Q: What does RPBE//rev-vdW-DF2 give for Ru(chd)(CO)2 adsorbed on Ru(10-15) (chd: 1,3-cyclohexadiene) (remark: the same calculation in rev-vdW-DF2 missed its lab check; some starts fell apart, so it may be short-lived)?
A: The energy of formation from Ru(s), CH4(g), H2O(g) and H2(g) is 8.85 eV.

Q: What does HSE06 hybrid DFT give for the self-trapped-hole peroxide state (q = +2) in amorphous InGaZnO4 quenched at 270 K/ps (on atoms within a few Å of an O site at the top of the valence band, originally bonded to Ga at 1.86 Å, Zn at 1.93 Å, In at 2.09 Å, Fermi level at the conduction band minimum, against the perfect film) (remark: a learned potential made the glass; not checked against measurements, and a related check on crystals missed; one site in one model)?
A: The formation energy of the defect in the +2 charge state is 3.65 eV.

Q: What does optB88-vdW//rev-vdW-DF2 give for CHC on CO-precovered Rh(111) (4.0 CO/nm²) (slab cell with a surface area of 1.01 nm²) (remark: the same calculation in rev-vdW-DF2 missed its lab check on clean surfaces)?
A: The formation energy relative to CH4(g) and H2(g) is 2.62 eV and the change in E_ads with respect to the pristine surface (positive = less strongly bound) is 0.05 eV.

Task: estimate the RPBE//rev-vdW-DF2 result for Mo(CH2CHCH2) on Mo(321) (remark: the same calculation in rev-vdW-DF2 missed its lab check).
Answer: ΔE_f (vs. Mo(s), CH4(g), H2(g)) 2.64 eV

Task: estimate the rev-vdW-DF2 result for adsorbed Mo(HBr)NBr2 on β-phase Mo2N(001) with a mixed Mo–N termination (remark: this method missed its lab check; a bond is so stretched that an adsorbate may be little more than its pieces; some starts fell apart, so it may be short-lived).
Answer: energy of formation from Mo(s), HBr(g), NH3(g) and H2(g) -3.70 eV